First-principles data

At the DD-PBE0 on HSE06 geometries level, an interstitial Ta atom in monoclinic hafnium dioxide (P2$_{1}$/c, no. 14) (charge +2, spin 1/2, about C1 symmetry, nucleus: O with 4 Hf at 2.15 to 2.46 Å, 1 Ta at 2.39 Å and 1 O at 2.41 Å, 2.39 Å from the atom with the most spin) shows a ¹⁷O A$_{iso}$ of -11.5 MHz, an electron–nuclear dipolar coupling constant T for ¹⁷O (A∥ = A$_{iso}$ + 2T) of -0.88 MHz, a quadrupolar coupling constant χ of oxygen-17 of -2.91 MHz and a local spin population from Voronoi analysis of 0.012 electrons.

At the LAK on r2SCAN geometries level, an O atom (neighbours Ga at 1.84 Å (which has 4 O), In at 2.17 Å (6 O), In at 2.21 Å (4 O); 2.61 Å from the defect) at an O vacancy (charge +1; the missing O was bonded to 3 In and 1 Ga; nearest metals In at 2.0 Å, In at 2.1 Å, In at 2.4 Å, Ga at 2.4 Å and Ga at 2.9 Å) in amorphous InGaZnO$_{4}$ (remark: a learned potential made the glass; this form is never the stable one in HSE06) shows a s-like net spin within the atom's PAW radius of 0.006 electrons and a p-projected spin density integrated over the atomic PAW sphere of 0.052 electrons.

At the r2SCAN + dilute-defect thermodynamics level, Ni on the Si site in orthorhombic nickel monosilicide (Pnma, no. 62) (remark: not checked against measurements) shows an effective defect formation energy E$_{f}$,eff from the local Arrhenius slope of concentration at 300 °C, stoichiometric compound of 1.76 eV, an apparent defect formation energy at 300 °C, 0.2 at.% excess Ni of -0.01 eV and an apparent defect formation energy at 300 °C, 0.2 at.% excess Si of 4.22 eV.

According to RPBE at r2SCAN's lattice, O on N's site next to O on N's site in beta-Si3N4 (P63/m) (charge 0, C1 symmetry) (remark: the structure may be metastable in r2SCAN) has a ⟨d(O–Si)⟩ (2 neighbors, defect O with the smaller minimum O–Si distance) of 1.629 Å and an average distance to 2 neighbouring Si atoms from the defect O whose closest Si is further away of 1.652 Å.

At the B2GP-PLYP-D3(BJ)//ωB97X-D3(BJ) level, gaseous Nb(O)H2⁻ (triplet, anion of: dihydridooxoniobium) (remark: the singlet is spin-contaminated, so the true gap is probably about twice this) shows a triplet-to-singlet electronic energy change of 0.18 eV.

According to PBE0-D3(BJ) on r2SCAN+rVV10 geometries, one Ne atom in Si$_{27}$C$_{18}$O$_{45}$H$_{54}$ supercell representing low-k OSG (SiCOH) with 2 terminal methyls per 3 Si (at one cell's bottleneck, centred 1.65 Å from the nearest atom of the undisturbed glass, closest contact Ne to H 2.28 Å) (remark: not checked against measurements; the glass is a bond-switching model; the top is approximate, as no saddle converged) has a permeation barrier (highest point on the lowest-barrier path through the glass, relative to the free gas) of 0.07 eV and an E$_{TS}$ − E$_{min}$ for diffusion (TS: highest point of the easiest path through the glass, min: lowest-energy site) of 0.16 eV.

According to ωB97X-D3(BJ), gaseous InEtCl2⁻ (doublet, anion of: dichloro(ethyl)indium) has an In(center)–C(ligand) distance of 2.210 Å, an In(center)–Cl(ligand) distance of 2.474 Å, a C-In-Cl bond angle of 104 deg and a Cl–In–Cl angle of 105 deg.

At the r2SCAN+rVV10 level, BF$_{3}$/a-SiO$_{2}$ with 4.1 surface Si-CH$_{3}$ groups per nm² (coverage 0.69 per nm², intact) (remark: one small patch, and a learned potential made the glass; at best metastable, as a reacted form is lower in r2SCAN+rVV10) shows a minimum nonbonded B(ads)···O(surf) distance of 2.28 Å and a maximum change in B–F bond length upon adsorption of 0.011 Å.